Computed values

Sc3Ru2Ge3 [Cmcm]
functional: r²SCAN
imaginary dielectric function ε_2 (interband only) at 0.5 eV: 19
imaginary dielectric function ε_2 (interband only) at 0.75 eV: 32
imaginary dielectric function ε_2 (interband only) at 1 eV: 33
imaginary dielectric function ε_2 (interband only) at 1.25 eV: 28
imaginary dielectric function ε_2 (interband only) at 1.5 eV: 22
imaginary dielectric function ε_2 (interband only) at 2 eV: 14